DFT results

CuBSSe (Cc), at 16 GPa by M05-2X -> computed band gap 4.46 eV
bismuth sulfide (P2<sub>1</sub>/m), using the Bi<sub>2</sub>Se<sub>3</sub> cell parameters by optPBE-vdW -> threshold energy for strong absorption (10 per micrometer) 1.966 eV, reflectivity at 589 nm 41.94 %, refractive index n (λ = 589 nm) 4.562, 589 nm extinction coefficient 0.703, refractive index n (λ = 193 nm) 0.915, 193 nm extinction coefficient 1.345
UNi<sub>4</sub>Al (F-43m) by HSE06 -> electronic density of states near the Fermi level (within about 0.2 eV) 0.617 states/eV per atom
Ca<sub>3</sub>NiTiO<sub>6</sub> (R-3c) by HSE06 -> magnetic moment per atom 0.18 μB per atom
MnLi<sub>2</sub>SiTe<sub>4</sub> (I-42m), using the MgLi<sub>2</sub>SiTe<sub>4</sub> cell parameters by HSE06 -> computed band gap 1.70 eV
Sn<sub>3</sub>In<sub>6</sub>Te<sub>11</sub>Se (Cm) by rev-vdW-DF2 -> electronic density of states near the Fermi level (within about 0.4 eV) 0.342 states/eV per atom
V<sub>3</sub>Fe (Pm-3n) by BEEF-vdW -> electronic density of states near the Fermi level (within about 0.2 eV) 0.851 states/eV per atom
C40 chromium disilicide, +2% uniaxial deformation along [11-20] by PET-MAD-S 1.6 (machine-learned potential) -> E<sub>strained</sub> − E<sub>unstrained</sub> 5.071 meV/atom, uniaxial stress (tension positive) 6.882 GPa